cesium gallium oxide (CsGaO2) (No. 36) / r2SCAN meta-GGA / formation energy from the elements: -1.98 eV/atom
ClINbS2 (No. 2) / optB86b-vdW / magnetic moment: 0.00 μB/atom